First-principles data

Within r2SCAN, TaNb4C4 [No. 87] is found to have a calculated band gap of 0.00 eV.

CaY5S6 [No. 12] was studied in r2SCAN, where its modulus of elasticity in shear equals 51.1 GPa, its elastic modulus equals 129 GPa, its lateral contraction ratio ν equals 0.27, its mass density equals 4.40 g/cm3, its bulk modulus (K) equals 93.1 GPa and its AU equals 1.7.